* Ga3N2P (space group Imm2): r2SCAN+D3(BJ) formation enthalpy -0.46 eV/atom
* orthorhombic CdReMn₂Ge₂ (space group Cccm): r2SCAN+rVV10 electronic DOS in a window of about ±0.4 eV centered on the Fermi energy 0.452 states/eV per atom, spin polarization ratio near the Fermi energy -40.07 %, maximum atom-resolved spin moment 3.555 Bohr magnetons, E_mix (ref. Mn₃CdGe₂ and Re₃CdGe₂, both P6/mmm) -33.52 meV per atom
* BaSr3Zr4O12 (space group Pm), La substituting for Zr (site 1 of 2), 1 in 8: PBEsol (remark: doubtful) substitution energy E_sub 4.18 eV
* Hf2Sn2S3Se5 (space group P3m1): HSE06+D3(BJ) calculated maximum gap around the Fermi energy 1.126 eV, calculated HOMO-LUMO energy gap ΔEHL 1.126 eV
* Zr5P2Se4 (space group C2/m): rev-vdW-DF2 electronic DOS in a window of about ±0.4 eV centered on the Fermi energy 0.349 states/eV per atom
* trigonal Cu₂CaS₂(112̄0) slab (space group P3̄m1), 3.8 Å thick film: EV93 electron affinity χ 2.27 eV
* HfFeRhIn (space group F-43m): HSE06 electronic DOS in a window of about ±0.4 eV centered on the Fermi energy 0.098 states/eV per atom
* ZrIrSb (space group P-42m): PET-OMat-S (machine-learned potential) mean atomic volume 22.0 Å^3/atom
* cubic NiNb₃ (space group Pm3̄n), Cu dopant on a Ni site (CuNi), substitution level 1/8: HSEsol electronic DOS in a window of about ±0.4 eV centered on the Fermi energy 0.833 states/eV per atom
* rhombohedral Nb₃TaCa₃N₈ (space group R3̄m), P dopant on a N site (PN) (3-fold site), 6.25% P doping: PBEsol electronic DOS in a window of about ±0.4 eV centered on the Fermi energy 0.258 states/eV per atom
* trigonal Zn₈Hf₃Sc (space group P3m1), neutral C at an interstitial site (Cᵢ), supercell size: 36 atoms: r2SCAN electronic DOS in a window of about ±0.4 eV centered on the Fermi energy 0.682 states/eV per atom
* orthorhombic Ag₂GeSTe₂(010) slab (space group Cmc2₁), 10.9 Å thick film: LDA valence band maximum below the vacuum level 5.29 eV
* Fe5Co3Pd2 (space group P4/mmm), (110) surface, 7.7 Å film: HSE06 magnetic moment per atom 2.20 μB per atom
* hexagonal columbium carbide (space group P6₃/mmc), Ta dopant on a Nb site (TaNb) (site 1 of 2), substitution level 1/24: PBEsol electronic DOS in a window of about ±0.4 eV centered on the Fermi energy 0.381 states/eV per atom
* monoclinic AgSbTe (space group C2/m): HSEsol+SOC (remark: doubtful: this method may have relaxed the cell to another structure than the given one) calculated VBM–CBM gap 0.00 eV
* LaCoC2 (space group Cc): MACE-MPA-0 (machine-learned potential) mean atomic volume 13.6 Å^3/atom